DFT results

Within HSE06 hybrid DFT, Ti2FeIr2PdAl2 (space group P-4m2) is found to have a lowest optical phonon frequency at Γ (imaginary shown as negative) of 112.8 cm^-1.

the Sc-Cu-Cd compound ScCu4Cd (space group F-43m) was studied in MACE-MPA-0 (machine-learned potential), where its lowest optical phonon frequency at Γ (imaginary shown as negative) equals 91.30 cm^-1.

Within HSE06+D3(BJ), C32H22Br2O2 (space group P-1) (under an applied pressure of 2 GPa) is found to have a lowest optical phonon frequency at Γ (imaginary shown as negative) of 37.72 cm^-1.

KLiInAs (potassium lithium indium arsenide) (space group R3m) was studied in MACE-MPA-0 (machine-learned potential), where its lowest optical phonon frequency at Γ (imaginary shown as negative) equals 72.27 cm^-1.

Within HSE06 hybrid DFT, the Mg-Sc-Fe compound MgSc2Fe (space group P4/mmm) is found to have a lowest optical phonon frequency at Γ (imaginary shown as negative) of 162.5 cm^-1.

Ir7Ga (space group Fm-3m) was studied in HSE06 hybrid DFT, where its lowest optical phonon frequency at Γ (imaginary shown as negative) equals 88.45 cm^-1.

Within rVV10, C3H6NSb (space group C2/c) (under an applied pressure of 4 GPa) is found to have a lowest optical phonon frequency at Γ (imaginary shown as negative) of 37.26 cm^-1.

Within rVV10, C4H6N2Se3 (space group P21/c) is found to have a lowest optical phonon frequency at Γ (imaginary shown as negative) of 13.29 cm^-1.

Within MACE-MPA-0 (machine-learned potential), Dy6Al2O (space group Fm-3m) is found to have a lowest optical phonon frequency at Γ (imaginary shown as negative) of 27.99 cm^-1.

Within DFT (PBEsol), C4H10Cl2N6O4Zn (space group P21/c) (under an applied pressure of 8 GPa) is found to have a lowest optical phonon frequency at Γ (imaginary shown as negative) of 61.33 cm^-1, an orientationally averaged electronic relative permittivity εr,∞ of 3.328 and a directionally averaged long-wavelength refractive index of 1.824.

Within DFT (PBEsol), Cs2SiCl5Br (space group I4mm) is found to have a lowest optical phonon frequency at Γ (imaginary shown as negative) of 48.39 cm^-1.

Within PET-OMat-S (machine-learned potential), Hf3SnC4 (space group Pm) is found to have a lowest optical phonon frequency at Γ (imaginary shown as negative) of -464.7 cm^-1.

C4H7I2NS2 (space group Cc) (under an applied pressure of 5 GPa) was studied in r2SCAN+D3(BJ), where its lowest optical phonon frequency at Γ (imaginary shown as negative) equals 49.10 cm^-1.

InAl2N2As (space group P3m1) was studied in PET-OMAD-S (machine-learned potential), where its lowest optical phonon frequency at Γ (imaginary shown as negative) equals -34.53 cm^-1.

Within PET-OMat-S (machine-learned potential), the V-Pd-Au compound V2PdAu (space group P4/mmm) is found to have a lowest optical phonon frequency at Γ (imaginary shown as negative) of 65.46 cm^-1.

Hf3Mn2Ag (space group P4/mmm) was studied in SevenNet-l3i5 (machine-learned potential), where its lowest optical phonon frequency at Γ (imaginary shown as negative) equals 38.30 cm^-1.

AgSb2Br12 (space group P-1) was studied in rVV10, where its lowest optical phonon frequency at Γ (imaginary shown as negative) equals 27.65 cm^-1.

Within DFT-LDA, Hg6TeS5 (space group P31m) is found to have a lowest optical phonon frequency at Γ (imaginary shown as negative) of 20.48 cm^-1.

CsRbPdC2 (cesium rubidium palladium carbide) (space group P3m1) was studied in HISS+SOC, where its lowest optical phonon frequency at Γ (imaginary shown as negative) equals 34.72 cm^-1.

Within rVV10, C21H12OTe2 (space group P2/c) (remark: doubtful: the cells may differ in a second way, such as a distortion that only some of them made, so their differences needn't come from the stated change) is found to have a lowest optical phonon frequency at Γ (imaginary shown as negative) of 20.59 cm^-1.

Within DFT (PBEsol), the Ta-Rh-Ni compound Ta2RhNi8 (space group C2/m) is found to have a lowest optical phonon frequency at Γ (imaginary shown as negative) of 110.9 cm^-1.

Tl3PoF (space group Pm-3m) was studied in PET-MAD-S 1.6 (machine-learned potential), where its lowest optical phonon frequency at Γ (imaginary shown as negative) equals -34.32 cm^-1.

the Rb-Au-Bi compound Rb2AuBi (space group Cmcm) was studied in DFT (PBEsol), where its lowest optical phonon frequency at Γ (imaginary shown as negative) equals 22.22 cm^-1.

the Nb-Ru-Cu compound Nb3Ru4Cu (space group I4/mmm) was studied in PET-OMat-S (machine-learned potential), where its lowest optical phonon frequency at Γ (imaginary shown as negative) equals 75.25 cm^-1.